{"formula": "CoSi2 (cobalt disilicide)", "sg": "Fm-3m", "case": "decohesion at a (111) layer of oxygen atoms substituting for silicon, fluorite prototype, 2.05 O/nm² or 1 per 4 primitive cells in the plane, uncharged cell, cleavage between planes with d = 1.53 Å, Si outermost on both fracture surfaces", "xc": "PBEsol on rescaled r²SCAN geometries", "remark": "not checked against measurements; may be of another magnetic state", "change in the work of rigid separation from the pure host value, per oxygen atom [eV]": -1.54, "σ_max of the rigid traction–separation curve (estimated at the r²SCAN peak position) [GPa]": 25.2, "estimated change in peak cohesive stress (σ_max − σ_max,pure)/σ_max,pure at the r2SCAN peak-traction opening [%]": -13.7}